DFT results

PBEsol predicts that Hf2GeAs3 (P-4m2) (remark: without LO-TO splitting) has a highest-frequency Γ mode without LO–TO splitting of 214 1/cm.
PET-OMat-S (machine-learned potential) predicts that dinickel boride (No. 194) (remark: without LO-TO splitting) has a highest-frequency Γ mode without LO–TO splitting of 661 1/cm.